r2SCAN+rVV10 on r2SCAN geometries run on CoSi2 [Fm-3m], cleavage through a sheet of Se on Si sites in the (111) plane, fluorite-type structure, 2.05 Se per nm² or 1 per 4 primitive cells of the plane, neutral cell, cut between atomic planes 1.53 Å apart, with Si outermost on both sides (remark: not checked against measurements) finished: change in rigid work of separation per Se atom relative to the pure crystal = -2.15 eV, maximum traction under rigid separation (estimated at the r2SCAN peak-traction opening) = 26.4 GPa, relative change in peak traction compared with the pure crystal, estimated at the r2SCAN peak opening = -17.1 %
HSE06 at r2SCAN's lattice run on cubic yttrium oxide [Ia-3], complex formed by a nitrogen substitutional on oxygen and an aluminum substitutional on yttrium, charge +2, C1 symmetry, local vibrational mode: the 3rd highest of 5, shared by the defect's Al and N (remark: its lab check passed, but had no case like this) finished: vibrational frequency in the harmonic approximation = 685 1/cm
PBE0-D3(BJ)/SMD//B3LYP-D4 run on cleavage of the W–O bond by aqueous F⁻ in the WO2(OH)-OWO2OH cluster model of WO3, 1 M etchant, 2 more waters treated explicitly, bond from the metal to the incoming group forms first (remark: this method missed its lab check; the change with temperature is unreliable; the metal has fewer neighbors than in many solids, so may react far more easily than its film; the metal may hold too few waters; ωB97M-V's barriers on metals are below measured ones; forms with a further bridge, which can be much lower, were left out) finished: log10 of the Eyring rate constant per bond (s⁻¹) at 80 °C and 1 M etchant = 7.8
HSE06 (partly with r2SCAN force constants) + T-matrix and Boltzmann transport run on ZnInGaO4 [R3m], B on Ga's site, ordered model, charge +2, B relaxed off the site, no free-carrier scattering, 1e20 defects/cm³ (remark: the same calculation in r2SCAN missed its lab check on dopants that give free carriers; the defect's scattering is probably a little low; the real, disordered material conducts heat much less well) finished: average phonon-defect relaxation rate 1/τ at 0.5 THz, force-constant change only = 0.099 ns⁻¹, average phonon-defect relaxation rate 1/τ at 2 THz, force-constant change only = 62 ns⁻¹, average phonon-defect relaxation rate 1/τ at 4 THz, force-constant change only = 100 ns⁻¹
r2SCAN meta-GGA run on an O vacancy with added F near the interface of amorphous HfO2 on amorphous Al2O3, 1.9 Å into the amorphous Al2O3 from interface 1 (remark: one site in one model; a lower structure may be missing; not checked against measurements) finished: ΔE_pass relative to F2 molecules, EF at mid-gap of a-HfO2 (negative = exothermic) = -5.32 eV, energy change on passivation from HF, evolving 1/2 H2, with the Fermi level at midgap of amorphous HfO2 (exothermic < 0) = -2.51 eV
RPBE at r2SCAN's lattice run on monoclinic zirconia [P2_1/c], complex formed by a silicon substitutional on zirconium and a nitrogen substitutional on oxygen, charge state -1, 4-fold coordinated O site, C1 symmetry finished: average distance between the defect Si atom and 3 neighboring O atoms = 1.687 Å, nitrogen–silicon bond distance in the defect center = 1.768 Å
r2SCAN+rVV10 run on Ru(0001) with one hcp-bound O atom per four top-layer Ru atoms (2×2 periodicity), Si atom (in Cl3Si; bonded to 3 Cl, and to O of the surface) of the adsorbed product of the step Si2Cl6 → SiCl3* + SiCl3* (SiCl3 = trichlorosilyl), surface concentration Γ = 0.99 nm⁻² (remark: the product may have lower forms) finished: minimum Si–Cl bond length = 2.02 Å, longest Si–Cl bond length = 2.10 Å, r(Si_ads–O_surf) = 1.56 Å, height above the topmost non-hydrogen atom of the adsorbate-free surface = 1.8 Å
HSE06 on r2SCAN geometries run on amorphous mixed oxide of indium, gallium and zinc in the atomic proportions 1:2:1, O atom (bonded to 1 Ga and 2 Zn; 3.50 Å from the defect) at an O vacancy holding one H (charge -1; as H on metal; the missing O was bonded to 1 In, 1 Ga and 1 Zn; nearest metals Ga at 1.8 Å, Zn at 2.1 Å, In at 2.6 Å, Zn at 3.0 Å and Ga at 3.2 Å) (remark: such values missed their lab check; a learned potential made the glass; it may ionize in a larger cell; metals trap two of the electrons, and in HSE06 such forms are almost never as stable as charge +1) finished: C_Q(¹⁷O) = 5.33 MHz
one-shot HSE06 on r2SCAN+rVV10 orbitals and geometries run on (100)-oriented freestanding β-Ga2O3 (C2/m) film 6 cation layers thick, 12.2 × 3.0 × 5.8 Å indexing cell, p(2×1), bare, 2 Mg_Ga with 1 V_O per 35 Å² cell, dopants in the sub-surface cation layer (remark: not checked against measurements) finished: solution energy (taking up rock-salt MgO and giving off β-Ga2O3) = 0.775 eV per Mg
RPBE run on single platinum adatom on tungsten (110) subjected to 1.5% in-plane biaxial compression (remark: the same calculation in r2SCAN+rVV10 missed its lab check on metal adatoms) finished: E_ads (vs. isolated atom, negative = bound) = -5.913 eV
ωB97M-V//r2SCAN+rVV10 run on MgF2 (110), reaction Mg(CH3CN)* + 2 F* → Mg vacancy + MgF2(CH3CN)(g) at a top Mg atom (originally bonded to 5 F), 1.58 nm² supercell (remark: not checked against measurements) finished: desorption energy of the etching product = 6.14 eV
r2SCAN on r2SCAN+rVV10 geometries run on amorphous Ta3N5, one triplet O2 molecule, at one cell's lowest site, centred 2.32 Å from the nearest atom of the undisturbed glass, closest contact O to Ta 2.23 Å (remark: not checked against measurements; a learned potential made the glass; bonds of the glass change; the search can miss sites where the gas takes an electron or reacts; for the intact gas, which may also react with the glass; the gas is partly an ion, which semilocal DFT favours; some of the gas's spin passes to the glass) finished: solution energy (relative to the free gas, negative if bound) = 0.36 eV
rev-vdW-DF2 run on the reaction Al(EtCp)(CH3)* → Al(EtCp)* + CH3* on Al/Ru-terminated RuAl(110) (remark: this method missed its lab check; an adsorbate's ring lies on the surface, and has nearly left its metal) finished: forward barrier Ea,fwd, referenced to the adsorbed reactant = 0.54 eV
r2SCAN molecular dynamics run on bare Pt(111), recoil ejection of Pt from the surface, kick along the outward normal to the Pt atom, which has 9 Pt-Pt bonds to the surface and is outermost, 0.80 nm² cell at 0 K (remark: not checked against measurements; r2SCAN probably overstates the slab's magnetism) finished: estimated outward kinetic energy of the ejected Pt atom after a recoil of 7.781 eV = 0.30 eV, estimated outward kinetic energy of the ejected Pt atom after a recoil of 10.18 eV = 2.80 eV
rev-vdW-DF2 run on Ir(cod)* + O* → Ir(cyclo[CH2CH2CHCHCH2CHCHCH])* + OH* on Ir(100), cod: 1,5-cyclooctadiene (remark: this method missed its lab check) finished: activation energy relative to the separately adsorbed reactants = 1.08 eV
HSE06 on r2SCAN geometries run on non-crystalline Ga2O3, O atom (bonded to 3 Ga; 2.41 Å from the defect) at an O vacancy (charge 0; the missing O was bonded to 3 Ga; nearest metals Ga at 1.4 Å, Ga at 1.8 Å, Ga at 2.2 Å, Ga at 2.8 Å and Ga at 3.0 Å) (remark: such values missed their lab check; a learned potential made the glass) finished: C_Q(¹⁷O) = 4.90 MHz
rev-vdW-DF2 run on reaction Cu(dmap)2* → Cu(dmap)* + dmap* on Al-terminated θ-CuAl2(001) precovered with 2.7 CH3CH(CH2)CH3 per nm², 1.83 nm² cell, dmap: 1-dimethylamino-2-propoxide (remark: the surface itself rearranges; the layer rearranges into a higher form than its reference, and a lower one may exist; the search may have missed a lower arrangement of the layer) finished: copper-oxygen distance in the activated complex (bond being broken) = 2.57 Å, TS imaginary mode frequency with a frozen slab (absolute value) = 27 1/cm, total net Bader charge of the adsorbed species in the TS geometry = -2.05 e, ΔZPE‡ (forward) = 0.00 eV
r2SCAN meta-GGA run on non-crystalline In-Zn oxide of metal composition In:Zn = 1:3, In atom (bonded to 6 O at 2.08 to 2.34 Å), undefected host, quenched structure no. 5 (remark: such values missed their lab check, which had only other elements; a learned potential made the glass) finished: C_Q (e²qQ/h) of ¹¹⁵In = -218 MHz, quadrupolar asymmetry parameter ηQ = 0.51
r2SCAN meta-GGA run on rhombohedral platinum cobalt oxide [R-3m], delafossite structure, loaded in tension along [10-10] with transverse and shear stresses relaxed finished: length of the most stretched Co–O bond at 0% tensile strain = 1.896 Å, length of the most stretched Co–O bond at 1% tensile strain = 1.903 Å, length of the most stretched Co–O bond at 2.5% tensile strain = 1.914 Å, length of the most stretched Co–O bond at 5% tensile strain = 1.935 Å, length of the most stretched Co–O bond at 7.5% tensile strain = 1.960 Å, length of the most stretched Co–O bond at 10% tensile strain = 1.988 Å
HSE06 on r2SCAN geometries run on non-crystalline In-Zn oxide of metal composition In:Zn = 5:1, O atom (bonded to 4 In; 3.47 Å from the defect) at an O vacancy holding one H (charge +1; as H on metal; the missing O was bonded to 2 In and 1 Zn; nearest metals Zn at 1.9 Å, In at 2.2 Å, In at 2.5 Å, Zn at 3.2 Å and In at 3.2 Å) (remark: such values missed their lab check; a learned potential made the glass) finished: C_Q(¹⁷O) = 3.75 MHz
r2SCAN+rVV10 run on amorphous silicon oxycarbide with 9% C and no H (modelled as Si42C10O64), reaction Si-C + CH3OH → Si-OCH3 + H-C of one molecule with one Si-C bond, at one 1.93 Å bond picked as typical, with the attacked Si bonded to 2 O and 2 C, and the leaving C to 4 Si at angles of 109°, 113° and 117° to the bond, at the transition state (remark: the glass is a bond-switching model) finished: attacked-Si Bader charge = 3.02 e, QTAIM charge of the leaving C atom = -2.53 e, atoms-in-molecules (AIM) net charge of the molecule's oxygen = -1.29 e, Bader charge on the transferred H atom = 0.40 e
r2SCAN meta-GGA run on ferroelectric lithium niobate, platinum substitutional on niobium finished: nearest-neighbour Pt–O distance, charge state -2 = 2.02 Å, magnitude of the Pt displacement from its lattice site for defect charge -2 = 0.16 Å
PBEsol on r2SCAN geometries run on cubic rhodium aluminide [Pm-3m], palladium substitutional on aluminum, chemical-potential range limited by precipitation of the pure elements or by vacancies forming spontaneously, without other compounds as competing phases (remark: not checked against measurements; may not be converged with the cell's size) finished: Pd impurity formation energy in the Rh-rich limit, referenced to bulk Pd = -0.30 eV, Pd impurity formation energy in the Al-rich limit, referenced to bulk Pd = 1.64 eV
r2SCAN+rVV10 run on α-cristobalite SiO2(101) with 4.9 single silanols per nm², reaction O-Y(MeCp)2* + H2O → O-Y(MeCp)(OH)* + MeCpH (co-reactant's ligand exchange; following O-H* + Y(MeCp)3 → O-Y(MeCp)2* + MeCpH; the grafted Y is bonded to one O and one OH of the surface), 1.63 nm² cell finished: ZPE correction to the activation energy relative to the adsorbed state = -0.14 eV, zero-point energy correction to the transition-state energy relative to the separated reactants = -0.05 eV, vibrational zero-point energy of the separated products relative to the separated reactants = 0.00 eV
r2SCAN on HSE06 geometries run on θ-Al2O3 [C2/m], F on O's site next to a vacancy of O, charge 0, spin 1/2, on the O site with 3 Al at a mean 1.83 Å and the O site with 3 Al at a mean 1.79 Å, about C1 symmetry, nucleus: Al with 2 O at 1.82 to 1.85 Å and 1 Al at 2.46 Å, with the most spin finished: ²⁷Al CQ = 21.4 MHz, N↑ − N↓ in the atom's Voronoi cell = 0.270 electrons
RPBE//rev-vdW-DF2 run on CH2 adsorbed on Si-terminated PtSi(011) (axes b < a < c) precovered with 15.8 Si per nm², supercell area of 1.58 nm² (remark: the same calculation in rev-vdW-DF2 missed its lab check on clean surfaces; the search may have missed a lower arrangement of the layer) finished: formation energy referenced to gas-phase CH4 and H2 = 0.75 eV
r2SCAN meta-GGA run on hexagonal silicon carbide [P6_3mc], Cl substituting for C at the 90° C-core basal Shockley partial, 4H polytype, Burgers vector 1/3⟨1-100⟩, line along ⟨11-20⟩, glide plane (0001), core structure: glide set, with the double-period reconstruction, one defect per 12.3 Å of line finished: nearest-neighbour distance of Cl in the bulk, charge state +3 = 2.28 Å, Löwdin atomic charge on Cl in the bulk (q = +3) = 0.12 e
RPBE on r2SCAN geometries run on tetragonal tungsten disilicide [I4/mmm], hafnium diffusion via vacancies, W-substitutional, in a pair with V_W, rich limits at Δμi = 0 or zero vacancy formation energy, whichever is reached first, without other compounds (remark: the same calculation in r2SCAN missed its lab check; may not be converged with the cell's size; an upper bound; diffusion in real samples may be far faster) finished: activation energy of diffusion with equilibrium vacancies, W-rich = 9.19 eV, activation energy of diffusion with equilibrium vacancies, Si-rich = 8.28 eV
r2SCAN meta-GGA run on amorphous In-Ga-Zn oxide (In:Ga:Zn = 1:3:2), 12 In atoms, defect-free, quenched sample 8 (remark: such values missed their lab check, which had only other elements; a learned potential made the glass) finished: average absolute nuclear quadrupole coupling constant C_Q of ¹¹⁵In across all sites = 206 MHz, mean indium-115 quadrupolar coupling magnitude C_Q for the 4 atoms with 5 oxygen nearest neighbours = 222 MHz, mean indium-115 quadrupolar coupling magnitude C_Q for the 8 atoms with 6 oxygen nearest neighbours = 198 MHz
PBE0-D3(BJ)//ωB97X-D3(BJ) run on gas-phase dissociative electron attachment e⁻ + In(OH)(Me-amd)2 → In(Me-amd)2 + OH⁻, Me-amd: N,N'-dimethylacetamidinato (remark: not checked against measurements) finished: thermodynamic threshold (T = 0 K) = 2.20 eV
transition-state theory with Eckart tunneling on ωB97M-V//ωB97X-D3(BJ) run on gas-phase oxidative addition Rh(acac)(cod) + N2H4 → Rh(acac)(NH2)2(cod), acac: acetylacetonate, cod: 1,5-cyclooctadiene (remark: this method missed its lab check on rates; spin-contaminated; may be far slower at low pressure) finished: base-10 logarithm of the high-pressure-limit probability of reaction per collision at 100 °C = -35.3, base-10 logarithm of the high-pressure-limit probability of reaction per collision at 200 °C = -29.0, base-10 logarithm of the high-pressure-limit probability of reaction per collision at 300 °C = -24.8, base-10 logarithm of the high-pressure-limit probability of reaction per collision at 400 °C = -21.9
HSE06 hybrid DFT run on wurtzite beryllium oxide, complex formed by a lithium substitutional on beryllium and a boron substitutional on beryllium, minimum-energy configuration at every charge state (remark: not checked against measurements) finished: (+1/0) charge transition level above the VBM at -1.5% hydrostatic volume change = 0.294 eV, (+1/0) charge transition level above the VBM at +1.5% hydrostatic volume change = 0.340 eV, CTL (+1/0) referenced to the valence band edge, -2% in-plane biaxial strain on (001) = 0.290 eV, CTL (+1/0) referenced to the valence band edge, +2% in-plane biaxial strain on (001) = 0.265 eV, (+1/0) charge transition level above the VBM at -1% strain under uniaxial stress along [100], most favorable defect orientation = 0.337 eV, (+1/0) charge transition level above the VBM at +1% strain under uniaxial stress along [100], most favorable defect orientation = 0.306 eV